Formula, Space group, System, Theory, Remark, Result
ordered CuIn0.5Ga0.5O2, "P-3m1, trigonal", "neutral indium vacancy, supercell of 32 atoms", PW91, -, net spin moment of the cell 3 μB; largest spin moment on one atom 0.275 μB
ScYO3, "R3c, rhombohedral", "neutral yttrium vacancy, supercell of 30 atoms", PBEsol, -, net spin moment of the cell 2.999 μB; largest spin moment on one atom 0.452 μB
ordered Hf0.75Ti0.25O2, "I-42m, tetragonal", "neutral fluorine at an interstitial site, supercell of 24 atoms", PBEsol, -, net spin moment of the cell 1 μB; largest spin moment on one atom 0.415 μB
MoSe2, -, "iron dopant on a molybdenum site in a sheet, in-plane biaxial strain ε = +0.5%, substitution fraction 1/12", PBEsol, -, net spin moment of the cell 2 μB; largest spin moment on one atom 1.339 μB
Co2CaP2, "I4/mmm, tetragonal", "neutral phosphorus on the cobalt site, supercell of 25 atoms", PBEsol, doubtful, net spin moment of the cell 4 μB
BiSbTe3, -, "As substituting for Te (next to 2 Bi and 4 Sb) in a sheet, 8.33% As", HSE06, doubtful, net spin moment of the cell 0.500 μB; largest spin moment on one atom 0.088 μB
ordered LiTa0.5Nb0.5O3, "R3, rhombohedral", "neutral fluorine at an interstitial site, supercell of 40 atoms", PBEsol, -, net spin moment of the cell 1 μB; largest spin moment on one atom 0.158 μB
ordered Ge0.75Si0.25, "P-1, triclinic", "manganese dopant on a silicon site, 1/8 substitution", LDA, -, net spin moment of the cell 3 μB; largest spin moment on one atom 3.079 μB
Bi2Mg2Ca, "P-3m1, trigonal", "indium dopant on a magnesium site, 1/12 substitution", PBE+D3, doubtful, net spin moment of the cell 0.000 μB; largest spin moment on one atom 0.000 μB
MgI2, -, "neutral I vacancy in a sheet, 36-atom cell", LDA, -, net spin moment of the cell 1 μB; largest spin moment on one atom 0.061 μB
LiAlBr4, Cmmm, "neutral Li-on-Al antisite, 48-atom cell", PBEsol, "doubtful: the moment doesn't fit the electron count, so bands are partly filled on this k-mesh", net spin moment of the cell 1.27 μB; largest spin moment on one atom 0.109 μB
TiSiO4, "C2, monoclinic", "bismuth dopant on a titanium site, 1/6 substitution", r2SCAN, -, net spin moment of the cell 1 μB; largest spin moment on one atom 0.264 μB
ordered GaSe0.5S0.5, "P-3m1, trigonal", "neutral gallium on the selenium site, supercell of 32 atoms", PBE+D4, "doubtful: the moment doesn't fit the electron count, so bands are partly filled on this k-mesh", net spin moment of the cell 0.779 μB; largest spin moment on one atom 0.130 μB
MnAs2O6, P-31m, "neutral Mn interstitial, 27-atom cell", r2SCAN, -, net spin moment of the cell 20 μB; largest spin moment on one atom 4.539 μB
cubic MoNa2O4, -, "neutral sodium vacancy, supercell of 28 atoms", r2SCAN, -, net spin moment of the cell 1 μB; largest spin moment on one atom 0.113 μB
α-V2O5, "Pmmn, orthorhombic", "neutral oxygen vacancy (3-fold site), supercell of 28 atoms", PBEsol, "doubtful: the moment doesn't fit the electron count, so bands are partly filled on this k-mesh", net spin moment of the cell 1.875 μB; largest spin moment on one atom 0.345 μB